Calculated properties

Calculations on AgSSeY (R-3m, rhombohedral) with DFT (r2SCAN) yield a lowest optical phonon at the zone centre (negative if imaginary) of 50.53 cm⁻¹, a mean electronic relative permittivity of 7.375, a long-wavelength refractive index (mean over directions) of 2.716 and a birefringence (extraordinary less ordinary index) of 0.037.
Calculations on PtIn2 (Fm-3m) (+2.4% biaxial strain in the (111) plane) with hybrid DFT (HSE06) yield a lowest optical phonon at the zone centre (negative if imaginary) of 121.4 cm⁻¹.